According to DFT-r2SCAN, Si on Al's site next to interstitial N in wurtzite AlN (space group P63mc) (charge 0, Cs symmetry) has a N–N bond length at the defect of 1.477 Å, a minimum Si-N bond distance at the defect site of 1.654 Å and a net spin magnetic moment of 0 μ_B.